Calculated properties

## TaNb2MoCo8 in #156
PBEsol results
volume: 12.1 Å³ per atom

## Cs2GeCl5Br in I4mm, +3% uniaxial strain along [001], other dimensions held
PET-OMAD-S (machine-learned potential) results
energy relative to the unstrained cell: 1.233 meV/atom
uniaxial stress, positive in tension: 0.437 GPa

## Sc2NiIn8 in #123
MACE-MPA-0 (machine-learned potential) results
energy of formation: -0.26 eV per atom

## CrPt3 in #139
PBEsol results
net moment: 0.57 μB per atom
measured: CrPt3 (Cu3Au type, Pm-3m): saturation moment per atom 0.545 μB (0 K, ordered state)

## TaNbMo14 in #65
LDA results
density of states within about 0.4 eV of the Fermi level: 0.590 states/eV per atom

## Ni2Pd5 in #12
EAM (force field) results
bulk modulus: 180 GPa

## Sc3TiO in #221, lattice parameters set to Sc3SnO values
HSE06 results
net moment: 0.65 μB per atom

## Mn2Ge in #194, opposite spins on successive (11-20) layers
HSE12s results
remark: doubtful: it includes the strain energy of another functional's geometry
energy relative to the ferromagnetic start: -65.75 meV per Mn atom